Calculated properties

Calculations on Y8PtZn2 [C2/m, No. 12] with r2SCAN meta-GGA yield an electric field gradient Vzz at Zn of -4.32 ×10²¹ V/m², a Zn quadrupolar asymmetry parameter ηQ of 0.35, a magnitude of the Zn quadrupole coupling constant of 12.7 MHz and a highest zero-field quadrupole resonance frequency of the Zn nuclei of 3.74 MHz.
Calculations on GaTeI7 [Pc, No. 7] with r2SCAN+rVV10 yield an electric field gradient Vzz at Ga of -1.06 ×10²¹ V/m², a Ga quadrupolar asymmetry parameter ηQ of 0.50, a magnitude of the Ga quadrupole coupling constant of 4.38 MHz, a highest zero-field quadrupole resonance frequency of the Ga nuclei of 2.28 MHz, an electric field gradient Vzz at Te of -21.6 ×10²¹ V/m² and a Te quadrupolar asymmetry parameter ηQ of 0.38.
With r2SCAN meta-GGA, we obtain for Sc3Co2RuSn3 [P-62m] an electric field gradient Vzz at Sn of 16.0 ×10²¹ V/m² and a Sn quadrupolar asymmetry parameter ηQ of 0.09.
With r2SCAN meta-GGA, we obtain for SrPdO2 [Cmme, No. 67] an electric field gradient Vzz at Sr of -5.26 ×10²¹ V/m², a Sr quadrupolar asymmetry parameter ηQ of 0.65, a magnitude of the Sr quadrupole coupling constant of 38.8 MHz and a highest zero-field quadrupole resonance frequency of the Sr nuclei of 6.24 MHz.